DFT results

[r²SCAN] Cu8SeS5 (space group No. 216): colour CIELAB (L*) = 47, colour CIELAB (a*) = -15, colour CIELAB (b*) = -15, colour CIELAB (C*) = 21
[r²SCAN] Ba2SrMg2In2 (space group R-3m): wavelength (dip in reflectance) = 440 nm, reflectance (dip in reflectance) = 50 %
[r²SCAN] SnRuSbO6 (space group No. 102): mean electron mass = 0.35 electron masses
[r²SCAN] FeCuSb2 (space group No. 164): absorption of a small sphere in water (400 to 700 nm) = 14 μm²/μm³, absorption of a small sphere in water (700 to 1350 nm) = 3.9 μm²/μm³